NiAl in Pm-3m, no. 221, under (110)[1-11] shear, all other stress components relaxed; r2SCAN; distance between the Ni-Ni neighbours that the load stretches most (at 0% shear strain): 2.860 Å; distance between the Ni-Ni neighbours that the load stretches most (at 1.4% shear strain): 2.882 Å; distance between the Ni-Ni neighbours that the load stretches most (at 3.5% shear strain): 2.919 Å; distance between the Ni-Ni neighbours that the load stretches most (at 7% shear strain): 2.985 Å; distance between the Ni-Ni neighbours that the load stretches most (at 10.5% shear strain): 3.055 Å; distance between the Ni-Ni neighbours that the load stretches most (at 14% shear strain): 3.129 Å